According to r²SCAN, ScTi2B6 (R-3m) has a ΔEf of -1.04 eV/atom.

At the r2SCAN+U level, Sr3LaAgMn2O9 (I4mm) shows a ΔEf of -2.55 eV/atom.

According to r²SCAN, O16 Sn7 Ti1 (Cmmm) has a ΔEf of -2.04 eV/atom.

According to HSE06, Hf2 In1 K2 N3 O2 (R-3m) has a ΔEf of -1.51 eV/atom.

According to r²SCAN, Ga4 Rh1 Si2 Sr1 (P4/mmm) has a ΔEf of -0.42 eV/atom.

At the HSE06 level, N1 Y1 (P63/mmc) shows a ΔEf of -1.45 eV/atom. Experiment gives N1 Y1 (Fm-3m) a formation enthalpy of -301 kJ/mol (298 K).

At the r²SCAN level, Bi1 Pd3 Te1 (R3) shows a ΔEf of -0.31 eV/atom.

According to r2SCAN+rVV10, Tl2PdAs4Se6S2 (Cm) has a ΔEf of -0.24 eV/atom.